Simulation summary

| compound | symmetry | case | method | mean outward relaxation of the nearest neighbours around the defect [Å] | maximum atomic displacement in the host lattice [Å] |
|---|---|---|---|---|---|
| Ga5PAs4 | Cm | neutral Ga vacancy (next to 2 As and 2 P), 30-atom cell | DFT-r2SCAN | -0.183 | 0.277 |
| ilmenite NaSbO3 | R-3 | neutral Sb vacancy, 40-atom cell | DFT-PBEsol | 0.273 | 0.398 |
| ordered Mg$_{0.5}$Cd$_{0.25}$Zn$_{0.25}$O | P4mm | neutral Mg$_\text{Cd}$, 32-atom cell | DFT-PBE | -0.119 | 0.135 |
| MnFeNi | P3m1 | neutral Fe vacancy, 27-atom cell | DFT-PBEsol | -0.007 | 0.046 |